Computed values

Task: estimate the HISS result for a near-interface O vacancy with incorporated N in the Al2O3/Ge(001) stack (0.4 Å into amorphous Al2O3 from interface 1, the upper Ge(001) face against Al2O3) (remark: one site in one model; shallow levels aren't counted).
Answer: equilibrium trap charge state with E_F at E_v of Ge 1 e and equilibrium charge state at E_F = E_C in Ge -1 e

Q: What does r2SCAN give for the O-S pair (O off-centre on a vacant Ir site and S off-centre on a vacant Ir site) in Ir (Fm-3m) (108-site supercell, 2.11 Å apart, on lattice sites 2.72 Å apart, sharing no host neighbours, O beside 2 Ir, S beside 4 Ir) (remark: this method missed its lab check on indium's pairs in Cu and Ag; may include binding to the vacancies beside the guests)?
A: The E_b (positive if bound) is 0.900 eV.

Q: What does PBEsol on HSE06 geometries give for a technetium dopant on a hafnium site in monoclinic hafnium oxide (charge -2, spin 1/2, about C1 symmetry, nucleus: Hf with 7 O at 2.00 to 2.25 Å, 3.28 Å from the atom with the most spin)?
A: The spin density integrated over the atom's Voronoi cell is 0.001 electrons.

Q: What does r²SCAN+rVV10 on r²SCAN geometries give for one impact of a neutral 25 eV Ar atom on hydrogen-terminated silicon (110) surface with one H on each topmost atom (perpendicular incidence, target point 0.1 Å from the highest Si, line 0.91 Å from H lying 1.2 Å above the top and 0.10 Å from Si lying at the top, substrate at 0 K, snapshot at the projectile's force maximum) (remark: not checked against measurements; one trajectory, not a mean)?
A: The potential energy relative to the slab at rest and the projectile at infinity is 12.53 eV.

Q: What does rev-vdW-DF2//r²SCAN+rVV10 give for the reaction Et* + H* → C2H6 (ligand's removal by adsorbed hydrogen; following C2H6 → Et* + H*) on bare Ta(110) (1.23 nm² cell) (remark: not checked against measurements)?
A: The E_a is 1.79 eV and the activation energy of the reverse reaction starting from the adsorbed products is 0.62 eV.

Q: What does RPBE//rev-vdW-DF2 give for SiCl3 adsorbed on the Si-terminated Mo3Si(110) surface precovered with 5.9 Si atoms/nm² (periodic surface cell of 1.35 square nanometres) (remark: the same calculation in rev-vdW-DF2 missed its lab check on clean surfaces)?
A: The formation energy taking HCl(g), SiH4(g) and H2(g) as reference states is -1.62 eV and the adsorption energy penalty vs. the clean surface (positive = weaker binding) is 0.94 eV.

Task: estimate the HSE06 result for a Ga vacancy near the interface of HfO2 on GaAs(110) (3.3 Å into the GaAs from interface 2, the lower (110) face of GaAs against HfO2, at a site bonded to 4 As, Fermi level at the VBM of GaAs, against α-Ga) (remark: one site in one model; includes a wider rearrangement of the stack; not converged with the cell's size; a hybrid's energy for a metal is a doubtful reference; not checked against measurements).
Answer: formation energy for a defect charge of +2 3.03 eV

Task: estimate the r2SCAN result for O_i point defect near the interface of a-ZrO2 on a-Al2O3 (site 2.7 Å deep on the a-Al2O3 side of interface 1, coordination 1 Al + 1 O for q = +2, 2 Al + 1 Zr for q = -2) (remark: one site in one model; shallow levels aren't counted; its depth differs with its charge).
Answer: equilibrium trap charge state with E_F at E_v of a-ZrO2 2 e and equilibrium charge state at E_F = E_C in a-ZrO2 -2 e

Task: estimate the PBEsol result for the band of the bend of OH bonded to Si (mixed with the Si-O stretch of OH bonded to Si; motion of the slab's own bonds; 2 modes per cell) at the reacting site before the step O-H* + SiMe3(OMe) → O-SiMe2(OMe)* + CH4 on α-cristobalite SiO2(101) slab bearing 4.9 single silanols (≡Si-OH) per square nanometer of surface (slab model with a cell area of 1.6 nm²) (remark: such values missed their lab check in r2SCAN+rVV10).
Answer: intensity-weighted centroid of the harmonic frequencies 991 cm⁻¹

Task: estimate the PBEsol on r²SCAN geometries result for Ru interstitial in a-Y2O3 (q = +3, midgap Fermi level, mean over the most stable site in each supercell) (remark: not checked against measurements; a learned potential made the glass; the glass settled further in some cells).
Answer: solution energy relative to bulk Ru 3.14 eV and solution energy relative to a free Ru atom -4.62 eV

Task: estimate the LAK on r²SCAN geometries result for a Zn atom (bonded to 4 O; to 5 O without the defect; 2.57 Å from the defect) at an O vacancy with one H 3.0 Å away (charge -1; as H on metal; the missing O was bonded to 2 Ga and 1 Zn; the metals nearest to the vacant site are Zn at 1.8 Å, In at 2.0 Å, In at 2.5 Å, Ga at 3.3 Å and Ga at 3.5 Å) in amorphous 2:3:1 indium-gallium-zinc oxide (remark: such values missed their lab check; a learned potential made the glass; metals trap two of the electrons, and in HSE06 such forms are almost never as stable as charge +1; includes a lasting rearrangement of the glass).
Answer: ⁶⁷Zn quadrupolar coupling constant C_Q 11.2 MHz

Q: What does r²SCAN+rVV10 give for O on Se's site beside O on Se's site across the layer in free-standing monolayer 2H-MoSe2 (remark: a lower bound, as the guest's own compounds aren't counted; not checked against measurements)?
A: The defect formation energy in the neutral charge state, Mo-rich limit, O2 gas as the O reservoir is -5.34 eV and the defect formation energy in the neutral charge state, Se-rich limit, O2 gas as the O reservoir is -3.30 eV.

Q: What does PBEsol on rescaled r²SCAN geometries give for P bound to the Al vacancy in AlMo3 (Pm-3n) (remark: not checked against measurements)?
A: The log10 of the vacancy concentration per host atom required to trap 50% of the P at 100 °C is -109.1, the log10 of the vacancy concentration per host atom required to trap 50% of the P at 400 °C is -60.5 and the log10 of the vacancy concentration per host atom required to trap 50% of the P at 800 °C is -38.0.

Task: estimate the LAK on r²SCAN geometries result for an O atom (bonded to 3 In and 1 Ga at 2.00 to 2.31 Å) in amorphous indium-gallium oxide (2:1 In:Ga) (melt-quench model no. 3, without defects) (remark: such values missed their lab check; a learned potential made the glass).
Answer: ¹⁷O quadrupole coupling constant (C_Q) -1.59 MHz

Task: estimate the LAK on r²SCAN geometries result for a Ga atom (with a share of the trapped electrons; neighbours O at 1.80, 1.92 and 2.10 Å; nearest metal Ga at 2.45 Å; 1.82 Å from the defect) at an O vacancy holding one H (charge -1; as H on metal; the missing O was bonded to 1 In and 2 Ga; nearest metals Ga at 1.3 Å, Ga at 1.8 Å, In at 2.4 Å, Ga at 3.1 Å and Ga at 3.6 Å) in amorphous In-Ga oxide (In:Ga = 1:5) (remark: such values missed their lab check; a learned potential made the glass; the structure isn't a minimum in HSE06; it may ionize in a larger cell; metals trap two of the electrons, and in HSE06 such forms are almost never as stable as charge +1).
Answer: ⁷¹Ga quadrupole coupling C_Q (eQV_zz/h) -43.0 MHz and EFG asymmetry parameter η 0.62

Q: What does HSE06 ΔSCF on r²SCAN+rVV10 geometries give for a surface In atom (bonded to 5 O, and to Cl of the adsorbate; 0.8 Å below the adsorbate-free surface's top heavy atom) beside reacted ZrCl4 (split into Cl3Zr (on In and O) and Cl (on In)) on bare (111) slab of bixbyite-phase In2O3 (at a coverage of 0.56/nm²) (remark: its lab check passed, but had no case like this; its calibration, in a metal, may not carry over; other products may be lower)?
A: The In 3d5/2 core-level binding energy (CLBE, from the surface's pre-adsorption vacuum level, aligned to one measured peak) is 449.28 eV.